- AgOsCl6 (space group P42/m): DFT (r2SCAN) valence-band separation Ev1 − Ev2 within the VBM spin channel 0.00 eV
- CsPuSeS (space group R3m): r²SCAN+rVV10 shifted to the HSE06 gap theoretical absorption onset relative to the band gap 0.61 eV, optical absorption edge at 10 μm⁻¹ (direct transitions only) 2.56 eV, coefficient of direct absorption for 589 nm light 0.00 per μm, ideal solar cell efficiency for a 0.5 μm thick absorber with direct absorption only 10.8 %
- YGaSn2 (space group I4/mmm): DFT (r2SCAN) 5s orbital population per Sn atom (occupied states) 1.4, occupied Sn 5s band centre relative to EF -7.45 eV, 5p orbital population per Sn atom (occupied states) 2.5, occupied Sn 5p band centre relative to EF -3.36 eV
- Am4S7 (space group P-42m): hybrid DFT (HSE06) theoretical energy band gap 0.00 eV
- EuPdPt (space group Imma): DFT (r2SCAN) 5d orbital population per Eu atom (occupied states) 1.6, occupied Eu 5d band centre relative to EF -3.10 eV, 4f orbital population per Eu atom (occupied states) 6.8, occupied Eu 4f band centre relative to EF -0.31 eV, 4d orbital population per Pd atom (occupied states) 9.3, occupied Pd 4d band centre relative to EF -3.00 eV
- NbFeRh6 (space group P4/mmm): DFT (r2SCAN) site-resolved magnetic moment (Nb) -0.06 μ_B, site-resolved magnetic moment (Fe) 3.43 μ_B
- RbTlMgCl6 (space group P312): r²SCAN+rVV10 shifted to the HSE06 gap optical absorption edge at 1 μm⁻¹ (direct transitions only) 3.79 eV, theoretical absorption onset relative to the band gap 0.08 eV, optical absorption edge at 10 μm⁻¹ (direct transitions only) 4.07 eV, coefficient of direct absorption for 589 nm light 0.00 per μm, ideal solar cell efficiency for a 0.5 μm thick absorber with direct absorption only 0.3 %
- K2PbBi2 (space group C2/m): r²SCAN+rVV10 average volume of potassium atoms by Bader partitioning 24.0 Å^3, average volume of lead atoms by Bader partitioning 39.6 Å^3, average volume of bismuth atoms by Bader partitioning 50.6 Å^3
- CaAu3Zn2 (space group Cmcm): DFT (r2SCAN) reflectivity at 450 nm 63 %, reflectivity at 550 nm 70 %, reflectivity at 633 nm 71 %, reflectivity at 650 nm 71 %
- C7H7ClCuNO2 (space group P21/c): r²SCAN+rVV10 shifted to the HSE06 gap theoretical absorption onset relative to the band gap 0.07 eV, optical absorption edge at 10 μm⁻¹ (direct transitions only) 3.46 eV, coefficient of direct absorption for 589 nm light 0.00 per μm, ideal solar cell efficiency for a 0.5 μm thick absorber with direct absorption only 9.7 %
- PdSb4 (space group P21/c): r²SCAN+rVV10 mean atoms-in-molecules (AIM) charge on Pd -0.45 e, mean atoms-in-molecules (AIM) charge on Sb 0.11 e
- Cr2IrC (space group R3m): DFT (r2SCAN) interband imaginary permittivity ε″ at 0.5 eV 98, interband imaginary permittivity ε″ at 0.75 eV 58, interband imaginary permittivity ε″ at 1 eV 50, interband imaginary permittivity ε″ at 1.25 eV 48, interband imaginary permittivity ε″ at 1.5 eV 43, interband imaginary permittivity ε″ at 2 eV 42
- Fe2PtAu (space group Pmmm): DFT (r2SCAN) C11 327 GPa, C12 144 GPa, C13 77.0 GPa, C22 272 GPa, C23 112 GPa, C33 349 GPa
- TiTaFe2 (space group Fm-3m): DFT (r2SCAN) ratio of absorption cross-section to particle volume for a small sphere suspended in water at wavelengths of 400 to 700 nm 10 μm²/μm³, ratio of absorption cross-section to particle volume for a small sphere suspended in water at wavelengths of 700 to 1350 nm 4.4 μm²/μm³
- CsBaPaO4 (space group I4mm): r²SCAN shifted to the HSE06 gap + spin-orbit coupling optical absorption edge at 1 μm⁻¹ (direct transitions only) 5.05 eV, theoretical absorption onset relative to the band gap 0.40 eV, optical absorption edge at 10 μm⁻¹ (direct transitions only) 5.94 eV, coefficient of direct absorption for 589 nm light 0.00 per μm, ideal solar cell efficiency for a 0.5 μm thick absorber with direct absorption only 0.0 %
- FeCo5Pt6 (space group Immm): DFT (r2SCAN) mean atoms-in-molecules (AIM) charge on Fe 0.87 e, mean atoms-in-molecules (AIM) charge on Co 0.56 e, mean atoms-in-molecules (AIM) charge on Pt -0.61 e
- LiBa2ReN4 (space group P21/m): DFT (r2SCAN) ratio of bulk modulus to shear modulus 2.11, speed of sound (longitudinal) 4.13 km/s, S-wave velocity VS 2.23 km/s, average elastic wave velocity vm 2.48 km/s, Debye temperature θD 286 K, minimum lattice contribution to the thermal conductivity 0.71 W/m-K
- LaAu4Sb (space group F-43m): DFT (r2SCAN) C11 119 GPa, C12 100 GPa, C44 7.1 GPa
- Zn3FeInO6 (space group R3m): r²SCAN+U effective mass of conduction electrons within the a–b plane 1.1 m_e, conduction-band effective mass along c 1.6 m_e
- HfZr3Fe8 (space group R3m): DFT (r2SCAN) mean atoms-in-molecules (AIM) charge on Hf 1.27 e, mean atoms-in-molecules (AIM) charge on Zr 1.33 e, mean atoms-in-molecules (AIM) charge on Fe -0.66 e
- Ag2HgSiTeS3 (space group Cm): r²SCAN+rVV10 average volume of silver atoms by Bader partitioning 21.4 Å^3, average volume of mercury atoms by Bader partitioning 25.7 Å^3, average volume of silicon atoms by Bader partitioning 8.0 Å^3, average volume of tellurium atoms by Bader partitioning 35.1 Å^3, average volume of sulfur atoms by Bader partitioning 26.1 Å^3
- MgAg2 (space group I4/mmm): DFT (r2SCAN) 4d orbital population per Ag atom (occupied states) 9.9, occupied Ag 4d band centre relative to EF -5.09 eV
- CaLa (space group Pmmn): DFT (r2SCAN) atomic volume 40.2 Å3/atom
- GaAmTeO6 (space group P-31c): DFT (r2SCAN) effective mass of conduction electrons within the a–b plane 15 m_e, conduction-band effective mass along c 12 m_e
- Ba2RhTaO6 (space group P63/mmc): DFT (r2SCAN) pressure derivative of the band gap 15.3 meV/GPa, theoretical bandgap volume deformation potential αV -2.38 eV, theoretical direct-gap volume deformation potential aV -2.38 eV, inverse volume compressibility 156 GPa
- SrCoIrO6 (space group P312): r²SCAN+U average volume of strontium atoms by Bader partitioning 17.5 Å^3, average volume of cobalt atoms by Bader partitioning 7.0 Å^3, average volume of iridium atoms by Bader partitioning 10.4 Å^3, average volume of oxygen atoms by Bader partitioning 13.8 Å^3
- Sr2Mg3ZnSn4 (space group P-4m2): DFT (r2SCAN) ε1 at 633 nm 13, ε2 at 633 nm 18
- AgMnTeO6 (space group P-31c): DFT (r2SCAN) average volume of silver atoms by Bader partitioning 15.2 Å^3, average volume of manganese atoms by Bader partitioning 6.6 Å^3, average volume of tellurium atoms by Bader partitioning 8.7 Å^3, average volume of oxygen atoms by Bader partitioning 12.5 Å^3
- CaTa2Ru3 (space group P4/mmm): DFT (r2SCAN) 5d orbital population per Ta atom (occupied states) 3.7, occupied Ta 5d band centre relative to EF -3.65 eV, 4d orbital population per Ru atom (occupied states) 7.5, occupied Ru 4d band centre relative to EF -2.99 eV
- TlCr(SO4)2 (space group P-3): r²SCAN+U E_hull 0.0 meV per atom, density ρ 4.46 g/cm³, formation enthalpy with spin-orbit coupling -1.714 eV atom⁻¹
- CsSrPuBr6 (space group P-31c): r²SCAN+rVV10 net magnetization 0.56 μB/atom
- Sr3Pd4Bi2 (space group C2/m): r²SCAN+rVV10 interband imaginary permittivity ε″ at 3 eV 8.5, interband imaginary permittivity ε″ at 5 eV 5.7